DFT results

We ran transition-state theory on rev-vdW-DF2//r2SCAN+rVV10 (no better than guessing on published processes) on the initial uptake of tricarbonyl(trimethylenemethane)ruthenium after the inhibitor butanethiol (100 Pa; a full layer wherever it stays) on bare C54-TiSi2(001) versus amorphous SiO2 with 4.1 OH per nm² (precursor at 10 Pa) (remark: this method missed its lab check on sticking probabilities; first steps on ideal surfaces, not a film's selectivity; one patch of a glass that a learned potential made; the reference surface relaxed to a lower form; the slab has a lower form; this approach missed its lab check on selectivity; uptake on TiSi2(001) is rough) and found that its lg of the uptake rate on TiSi$_{2}$(001) relative to that on SiO$_{2}$, at 150 °C is -40.5.